Task: estimate the r²SCAN result for cubic V3Te (221) (space group Pm-3n).
Answer: work function Φ 3.8 eV

Task: estimate the r²SCAN result for rock-salt HfC (100) (space group Fm-3m).
Answer: work function Φ 4.2 eV
Measurements on the (100) surface of HfC (Fm-3m) find a work function of 3.26 eV (single crystal, (100) face, cold field emission tip, from FN slope and energy distribution, field emission FN plot).

Task: estimate the r²SCAN result for the (10-13) surface of Ca3Al4Si6 (space group P-3m1).
Answer: work function Φ 3.7 eV

Task: estimate the r²SCAN result for orthorhombic Ti3PbN (010) (space group Cmcm).
Answer: work function Φ 4.4 eV

Task: estimate the r2SCAN+rVV10 result for the (11-2) surface of Pd13Ge2 (space group P-1).
Answer: work function Φ 5.1 eV

Task: estimate the GGA-PBEsol result for rhombohedral Zr2NiAl3 (02-21) (space group R-3m) (no spin).
Answer: work function Φ 4.0 eV

Q: What does r²SCAN give for monoclinic Hf3ZnSi3 (100) (space group C2/m)?
A: The work function Φ is 4.1 eV.

Task: estimate the r2SCAN+rVV10 result for tetragonal SrLaBi (001) (space group I4/mmm).
Answer: work function Φ 2.1 eV

Task: estimate the r²SCAN result for monoclinic SrSb3 (001) (space group C2/m).
Answer: work function Φ 3.2 eV

Q: What does r²SCAN give for tetragonal Fe4CoSiB2 (001) (space group I4/mcm)?
A: The work function Φ is 4.6 eV.

Q: What does r²SCAN give for B20 RhSi (201) (space group P2_13)?
A: The work function Φ is 4.9 eV.

Q: What does r2SCAN+rVV10 give for orthorhombic Y3Sb2Te (103) (space group Immm)?
A: The work function Φ is 3.3 eV.

Q: What does r²SCAN give for orthorhombic Sr3Ag4Ga4 (105) (space group Immm)?
A: The work function Φ is 3.2 eV.

Q: What does r²SCAN give for A15 Nb3Ga (111)?
A: The work function Φ is 3.9 eV.

Q: What does r2SCAN+rVV10 give for orthorhombic PdInSn2 (301) (space group Cmce)?
A: The work function Φ is 4.4 eV.

Q: What does GGA-PBEsol give for the (101) surface of CaMg4Ir (space group Pmma)?
A: The work function Φ is 3.1 eV.